First-principles data

compound  space group  system  functional  remark  result
TiSnS4  P-3m1  on the lattice of ZrSnS4  DFT-LDA  -  calculated energy gap 0.24 eV
fluorite-type Al2Cu  -  +3% biaxial strain in the (001) plane  PET-OMat-S (machine-learned potential)  without LO-TO splitting  maximum zone-center phonon frequency (no LO-TO splitting) 306 cm-1
Al4PAs3  Pmm2  -  DFT (PBEsol)  -  transverse acoustic velocity v_T in polycrystalline form 3.474 km/s; Θ_D (elastic) 408.9 K
HgS  P63mc  started as P63mc (form 2)  r2SCAN+D3(BJ)  -  ΔE relative to P63mc (form 1) 0.21 meV atom⁻¹